DFT results

rhombohedral BiAlO3 [R3c], -0.5% biaxial strain in the (11-20) plane
functional: DFT-PBEsol
energy relative to the unstrained cell: 0.606 meV/atom
mean in-plane stress, positive in tension: -1.405 GPa

Pd₅SnPb [P4/mmm]
functional: DFT-r2SCAN
density of states within about 0.2 eV of the Fermi level: 0.242 states/eV per atom